Task: estimate the r2SCAN+rVV10 result for non-crystalline Si0.62P0.3Y0.08O2.11 (remark: a learned potential made the glass).
Answer: density 2.523 g/cm³, modulus of elasticity in tension 58.9 GPa, avg. CN of cations 4.17, bond length (mean) 1.673 Å and formation energy -2.81 eV per atom

Q: What does r2SCAN+rVV10 give for non-crystalline Ga0.23Te0.77 (remark: a learned potential made the glass)?
A: The density is 5.462 g/cm³, the modulus of elasticity in tension is 22.4 GPa, the average coordination number Z is 2.85, the bond length (mean) is 2.728 Å and the formation energy is -0.120 eV per atom.

Task: estimate the r2SCAN+rVV10 result for amorphous Hf59Ti20Zr11Al10 oxide (remark: a learned potential made the glass).
Answer: density 7.672 g/cm³, modulus of elasticity in tension 147 GPa, avg. CN of cations 6.25, bond length (mean) 2.064 Å and formation energy -3.60 eV per atom

Q: What does r2SCAN+rVV10 give for non-crystalline Ge0.55Ta0.45O2.23 (remark: a learned potential made the glass)?
A: The density is 5.787 g/cm³, the modulus of elasticity in tension is 75.1 GPa, the avg. CN of cations is 4.85, the bond length (mean) is 1.856 Å and the formation energy is -2.35 eV per atom.

Q: What does r2SCAN+rVV10 give for non-crystalline B0.64Si0.23Mg0.13O1.55 (remark: a learned potential made the glass)?
A: The density is 2.044 g/cm³, the modulus of elasticity in tension is 37.2 GPa, the avg. CN of cations is 3.52, the bond length (mean) is 1.555 Å and the formation energy is -2.67 eV per atom.

Task: estimate the r2SCAN result for a-Fe0.52Co0.13B0.25C0.1 (remark: a learned potential made the glass).
Answer: density 7.221 g/cm³, average coordination number Z 11.5, bond length (mean) 2.362 Å and formation energy 0.0759 eV per atom

Task: estimate the r2SCAN+rVV10 result for non-crystalline In0.17Ag0.05As0.21Se0.57 (remark: a learned potential made the glass).
Answer: density 5.144 g/cm³, modulus of elasticity in tension 24.1 GPa, average coordination number Z 3.13, bond length (mean) 2.585 Å and formation energy -0.247 eV per atom

Q: What does r2SCAN+rVV10 give for non-crystalline Hf0.78Mg0.22O1.78 (remark: a learned potential made the glass)?
A: The density is 8.588 g/cm³, the modulus of elasticity in tension is 156 GPa, the avg. CN of cations is 6.14, the bond length (mean) is 2.095 Å and the formation energy is -3.61 eV per atom.

Task: estimate the r2SCAN result for a-Ni0.44Fe0.29Zr0.15P0.12 (remark: a learned potential made the glass).
Answer: density 7.694 g/cm³, average coordination number Z 12.0, bond length (mean) 2.612 Å and formation energy -0.290 eV per atom

Q: What does r2SCAN give for amorphous Fe57B35W8 (remark: a learned potential made the glass)?
A: The density is 8.539 g/cm³, the average coordination number Z is 11.9, the bond length (mean) is 2.413 Å and the formation energy is 0.000550 eV per atom.

Q: What does r2SCAN+rVV10 give for non-crystalline Ge0.23Sb0.08Te0.2Se0.49 (remark: a learned potential made the glass)?
A: The density is 4.664 g/cm³, the modulus of elasticity in tension is 16.0 GPa, the average coordination number Z is 2.60, the bond length (mean) is 2.508 Å and the formation energy is -0.129 eV per atom.

Task: estimate the r2SCAN+rVV10 result for amorphous Hf35Zr29Al20Y16 oxide (remark: a learned potential made the glass).
Answer: density 6.417 g/cm³, modulus of elasticity in tension 133 GPa, avg. CN of cations 5.92, bond length (mean) 2.095 Å and formation energy -3.64 eV per atom